Calculations on thortveitite (Sc2Si2O7) [C2/m] (at 2.5 GPa) with HSE06 hybrid DFT yield a longest distance from Si to its first shell of neighbours of 1.628 Å and a change in volume of -1.406 %.
Calculations on C2Cl16Si6 [No. 2] (at p = 3 GPa) with HSE06+D3 yield a longest distance from Si to its first shell of neighbours of 2.018 Å and a change in volume of -17.65 %.
Calculations on HfZr2NiSi4 [No. 6] (-1.5% biaxial strain parallel to (010)) with r2SCAN meta-GGA yield a longest distance from Si to its first shell of neighbours of 3.166 Å and a strain normal to the (010) plane of 1.319 %.
Calculations on Pd2NiSi4 [No. 12] (uniaxially strained by +0.8% along [100]) with r2SCAN meta-GGA yield a longest distance from Si to its first shell of neighbours of 2.519 Å and a mean transverse strain of -0.302 %.